Computed values

[ωB97X-D3(BJ)] gas-phase ligand exchange BHBr2 + BH3 → BH2Br + BH2Br: bond length r(B–Br) (reactant 1, reacting bond) = 1.89 Å, BO_Mayer(B–Br) of the reacting bond in reactant 1 = 1.34, q_Hirshfeld(B) in the first reactant = 0.12 e, length of the reacting B–H bond in the second reactant = 1.20 Å, B-H Mayer BO (reacting bond, reactant 2) = 0.98, Hirshfeld charge at the B center of the second reactant = 0.18 e